Ge-I, C–As complex (C_{Ge}–As_{Ge}), total magnetic moment 0 μB for q = +1 and 1 μB for q = 0 | DFT (r2SCAN) (remark: a lower electronic state was found; the pair isn't bound at some charges; from an extrapolated curve; such barriers missed their lab check, and real ones can be far lower) | classical e⁻ capture barrier (CCD curve crossing, q_initial = +1) 0.00 eV | Marcus barrier for electron capture in charge state +1 0.01 eV | non-radiative hole-capture barrier by Marcus theory, starting from charge state 0 0.04 eV
zinc-blende InP (F-43m), Nb on In's site, net spin 0 μB at charge +2 and 1 μB at charge +1 | HISS (remark: from an extrapolated curve; such barriers missed their lab check, and real ones can be far lower) | classical e⁻ capture barrier (CCD curve crossing, q_initial = +2) 2.14 eV
3C-SiC, Pt on the Si site, total magnetic moment 2 μB for q = 0 and 3 μB for q = -1 | hybrid DFT (HSE06) (remark: the spin is unsure; from an extrapolated curve; such barriers missed their lab check, and real ones can be far lower) | classical barrier for hole capture at charge state -1 (configuration-coordinate diagram) 1.97 eV
tetragonal SrTiO₃ (I4/mcm), Ni on the Ti site, total magnetic moment 1 μB for q = -1 and 2 μB for q = -2 | HISS (remark: one charge is never the lowest (negative U); a lower electronic state was found; depends on the cell's size; may include a distortion of the host itself; such barriers missed their lab check, and real ones can be far lower) | classical e⁻ capture barrier (CCD curve crossing, q_initial = -1) 0.39 eV | Marcus barrier for electron capture in charge state -1 0.51 eV | classical barrier for hole capture at charge state -2 (configuration-coordinate diagram) 0.01 eV | non-radiative hole-capture barrier by Marcus theory, starting from charge state -2 0.02 eV